Computed values

Ni2PbPtO6 (R3), neutral Ni vacancy (site 2 of 2), 40-atom cell, from the pure elements
functional: DFT (r2SCAN)
E_f: 2.8 eV

Ti₃Nb₃Si₄ (Amm2), neutral Ti vacancy defect (6-fold site), 30-atom supercell, elemental reference states
functional: DFT-PBEsol
E_f: 3.9 eV

MgRhPdGa (F4̄3m), neutral Pd vacancy defect, 32-atom supercell, elemental reference states
functional: optB88-vdW
remark: doubtful: it includes the strain energy of another functional's geometry
E_f: 1.0 eV

WMo₈Pt₃ (P2/m), neutral Pt antisite on the Mo site (site 4 of 5), 24-atom supercell, elemental reference states
functional: MACE-MPA-0 (machine-learned potential)
E_f: -0.7 eV

Sr4GeS5 (I4), neutral Ge vacancy, 40-atom cell, from the pure elements
functional: DFT (LDA)
remark: doubtful: it includes the strain energy of another functional's geometry
E_f: 1.8 eV

Au₄GeSb₃ (Pm3̄m), neutral Ge antisite on the Au site (next to 6 Sb), 32-atom supercell, elemental reference states
functional: DFT-PBEsol
remark: doubtful
E_f: 0.2 eV

In₂Ga₂N₃As (R3m), neutral N vacancy defect (next to 1 Ga), 32-atom supercell, elemental reference states
functional: PET-MAD-S 1.6 (machine-learned potential)
E_f: 1.7 eV

Gd₃CoAlS₇ (P6₃), neutral Co antisite on the Gd site, 24-atom supercell, elemental reference states
functional: hybrid DFT (HSE06)
remark: doubtful: it includes the strain energy of another functional's geometry
E_f: 4.8 eV

Ba2Au3Cu (Fmmm), neutral Cu vacancy, 36-atom cell, from the pure elements
functional: PET-OMAD-S (machine-learned potential)
E_f: -0.1 eV

HgZn₃STe₃ (P3m1), neutral Zn antisite on the Te site (next to 4 Zn), 32-atom supercell, elemental reference states
functional: MS0
remark: doubtful: it includes the strain energy of another functional's geometry
E_f: 3.2 eV

Ca₂Ir₄Ga₃Sn (P4̄m2), neutral Ca antisite on the Ga site (4-fold site), 30-atom supercell, elemental reference states
functional: DFT (r2SCAN)
E_f: 0.6 eV

Au2Cu3InSn6 (P-3m1), neutral Cu-on-Sn antisite (site 1 of 3), 36-atom cell, from the pure elements
functional: r2SCAN+SOC
remark: doubtful: it includes the strain energy of another functional's geometry
E_f: 0.2 eV

GeSiC (P3̄m1), neutral C vacancy defect, 24-atom supercell, elemental reference states
functional: MACE-MPA-0 (machine-learned potential)
E_f: 0.8 eV

In₃GeO₆ (Cmc2₁), neutral Ge antisite on the In site (5-fold site), 40-atom supercell, elemental reference states
functional: DFT-PBEsol
E_f: 0.5 eV

SrAs (P-6m2), neutral Sr vacancy (site 1 of 2), 32-atom cell, As-rich
functional: DFT-PBEsol
E_f: 1.9 eV

Ta2NbMoSe8 (P-6m2), neutral Mo-on-Ta antisite, 36-atom cell, from the pure elements
functional: PET-OMat-S (machine-learned potential)
remark: doubtful: it includes the strain energy of another functional's geometry
E_f: 0.4 eV

Ta2NbRu4Co5 (Pm), neutral Ru vacancy (next to 6 Co, 1 Nb, 2 Ru and 3 Ta), 24-atom cell, from the pure elements
functional: hybrid DFT (HSE06)
remark: doubtful: it includes the strain energy of another functional's geometry
E_f: 2.7 eV

In₅Al₂P₄Sb₃ (Cm), neutral native Al interstitial, 42-atom supercell, elemental reference states
functional: DFT (r2SCAN)
E_f: 2.5 eV

HfSn2GeO8 (Cm), neutral O vacancy (site 7 of 8), 36-atom cell, from the pure elements
functional: DFT (r2SCAN)
E_f: 4.4 eV

LuScZrO5 (Cmc21), neutral Lu vacancy, 32-atom cell, from the pure elements
functional: hybrid DFT (HSE06)
E_f: 14.3 eV

Hg₄SSe₂Te (P1), neutral Se vacancy defect (site 1 of 2), 32-atom supercell, elemental reference states
functional: MACE-MPA-0 (machine-learned potential)
E_f: 1.1 eV

TiMoSe₄ (Cm), neutral Mo antisite on the Ti site, 36-atom supercell, elemental reference states
functional: vdW-DF-cx
remark: doubtful: it includes the strain energy of another functional's geometry
E_f: 1.0 eV

In6Ga2P3As5 (P1), neutral Ga vacancy (next to 1 As and 3 P), 32-atom cell, from the pure elements
functional: r2SCAN+D4
E_f: 4.3 eV

Sc₂Pt₉Zn (P4/mmm), neutral Pt vacancy defect (site 1 of 4), 24-atom supercell, elemental reference states
functional: DFT-PBEsol
E_f: 1.9 eV